First-principles data

crystal & space group & functional & optical absorption edge at 1 μm⁻¹ (direct transitions only) [eV] & theoretical onset–gap separation (E$_{onset}$ − E$_{gap}$) [eV] & optical absorption edge at 10 μm⁻¹ (direct transitions only) [eV] & direct contribution to the absorption coefficient at 589 nm [per μm] & ideal solar cell efficiency η (thickness L = 0.5 μm, direct absorption) [%] \\
\hline
Br6 Cs1 Ni1 Sc1 & P312, no. 149 & r2SCAN+U+rVV10 shifted to the HSE06 gap & 4.01 & 0.24 & 4.06 & 0.00 & 0.0 \\
C3H6N14O2 & P-1 & r2SCAN+rVV10 shifted to the HSE06 gap & 4.64 & 0.05 & 4.64 & 0.00 & 0.0 \\
N1 O1 Se2 Y3 & C2/m, no. 12 & r2SCAN shifted to the HSE06 gap & 3.35 & 0.31 & 3.67 & 0.00 & 2.2 \\
Br6 Ca1 Li2 Sn1 & R3, no. 146 & r2SCAN+rVV10 shifted to the HSE06 gap & 4.06 & 0.02 & 4.31 & 0.00 & 0.0 \\
Gd2ZnPo2O6(SO4)2 & P-1 & r2SCAN shifted to the HSE06 gap & 5.65 & 0.21 & 6.29 & 0.00 & 0.0 \\
BiAsO4 & I41/amd & r2SCAN shifted to the HSE06 gap + SOC & 4.13 & 0.06 & 4.33 & 0.00 & 0.0 \\
Cd1 H2 O8 Se2 & P2$_{1}$/c, no. 14 & r2SCAN shifted to the HSE06 gap & 5.52 & 0.63 & 6.15 & 0.00 & 0.0 \\
C$_{14}$H$_{12}$F$_{2}$MgO$_{6}$ & P2$_{1}$/c, no. 14 & r2SCAN+rVV10 shifted to the HSE06 gap & 4.89 & 0.05 & 4.94 & 0.00 & 0.0 \\